Simulation summary

K2Mn(CO3)2(O2) [P-1, No. 2] | r2SCAN+U | volume 13.6 A^3/atom
HfTi5Cr6Ge6 [P-62m, No. 189] | r2SCAN | heat of formation -0.44 eV per atom
Ni2InSb3 [Pm, No. 6] | r2SCAN+rVV10 | density 7.34 g/cm3 | energy relative to competing phases 64 meV/atom | cohesive energy per atom 3.66 eV per atom | density of states at the Fermi level 0.39 per eV per atom
Ag3CuPO4 [P2_1/c, No. 14] | the learned potential PET-MAD, at its own relaxed structure and not DFT's | volume after relaxation with a machine learning potential 13.45 A^3/atom | MLIP formation energy (MLIP-relaxed structures) -1.090 eV per atom | energy relative to competing phases from a machine-learning potential at its own optimized geometries 37 meV/atom
Bi2Mo3O12 [P2_1/c, No. 14] | r2SCAN+rVV10 | G-modulus 33 GPa | E 84 GPa
SnV3O8 [P1, No. 1] | r2SCAN+U | density 5.34 g/cm3 | energy relative to competing phases 32 meV/atom
Al2SiSe [I-42d], (101) surface | r2SCAN (remark: may be polar) | surface formation energy 0.91 J/m2
Ag3VO4 [C2/c, No. 15] | r2SCAN | G-modulus 13 GPa | E 37 GPa